crystal & symmetry & theory & remark & mixing energy relative to ZnN₆ and CdN₆ in the C2 structure [meV per atom] \\
\hline
ordered Zn₀.₅Cd₀.₅N₆ & P1 & PBEsol+D3(BJ) & doubtful: it includes the strain energy of another functional's geometry & 7.274 \\